AuAgBa2O4 (No. 12), under +1.12% shear between [100] and [001]
functional: HSE06
lowest q = 0 optical phonon frequency ν_opt (minus sign if imaginary): 44.93 1/cm